rev-vdW-DF2 predicts that the reaction Ru(tmm)(CO)3* → Ru(CO)3* + tmm* on Ru(0001) precovered with 10.1 H per nm² (1.59 nm² cell, tmm: trimethylenemethane) (remark: the search may have missed a lower arrangement of the layer; DFT didn't follow the whole path) has a Ru-C distance in the transition state (breaking bond) of 2.18 Å, a magnitude of the transition state's imaginary frequency (rigid slab) of 126 cm-1, a net Bader charge on the adsorbate in the transition state of -0.98 e and a zero-point correction to the forward barrier of -0.08 eV.